Computed values

crystal; symmetry; system; theory; remark; result
Au2Ag2GaSn7; P1; middle pair; hybrid DFT (HSE06); -; DOS within ~0.4 eV of E_F 0.367 states/eV per atom
CrRh2; P-62m; -; DFT-PBEsol; -; E_f -0.09 eV atom⁻¹
BiSbSeTe2; R-3m; 2D sheet, 3 layers; rev-vdW-DF2; doubtful; ionisation energy 5.10 eV
YHf2Rh3; P4/mmm; neutral Rh vacancy (13-fold site), 24-atom cell, from the pure elements; optB88-vdW; doubtful: it includes the strain energy of another functional's geometry; energy of formation 2.48 eV
RbKCd2As2; P4mm; -; DFT-PBEsol; -; theoretical occupied-unoccupied gap 0.120 eV
Mg3Cd3S2Te4; P1; P dopant on a S site (PS) (next to 2 Cd and 2 Mg), 1 in 6; hybrid DFT (HSE06); doubtful: it includes the strain energy of another functional's geometry; substitutional energy 2.57 eV
NbPt3Al2 (1 0 1); P4/mmm; 10.9 Å film; DFT (LDA); doubtful: it includes the strain energy of another functional's geometry; surface formation energy 2.26 J m⁻²
Pd6AgBi; P4/mmm; -; DFT-PBEsol; -; cell volume per atom 15.9 Å³ per atom